Within PBEsol, BiSrAsS6 [P312] (remark: doubtful: the cell and its end members may not have kept one structure) is found to have a SrBi2S6–SrAs2S6 mixing energy (P-31m endmembers as reference) of 11.71 meV per atom.